Calculated properties

| Formula | Symmetry | Theory | Remark | Result |
|---|---|---|---|---|
| CuPtZr4 | #65 | DFT-r2SCAN | - | real permittivity ε′ at 633 nm -5.3; optical dielectric constant (imaginary part, 633 nm) 29 |
| ZnAu5La6 | #71 | DFT-r2SCAN | - | Zn 3d orbital occupancy per atom 9.9; normalized first moment of the occupied Zn 3d projected density of states about E_F -7.22 eV |
| Zr2Mo | Fd-3m | DFT-r2SCAN | - | V_zz(Mo) -4.41 ×10²¹ V/m²; molybdenum electric field gradient (EFG) asymmetry parameter 0.00; Mo NQCC (absolute value) 2.34 MHz; maximum molybdenum nuclear quadrupole resonance (NQR) frequency 0.703 MHz |
| Sn2Pd6Sc | #12 | DFT-r2SCAN | metallic, and in good metals electrons carry most of the heat | B/G ratio 3.64; P-wave velocity V_P 4.44 km s⁻¹; transverse sound velocity 1.99 km s⁻¹; average sound velocity 2.25 km s⁻¹; characteristic Debye temperature Θ 263 K; κ_min 0.72 W m-1 K-1 |